HfZrSi₂O₈ (space group C222), in the HfZrTi₂O₈ lattice by r2SCAN -> calculated minimum direct band gap 3.970 eV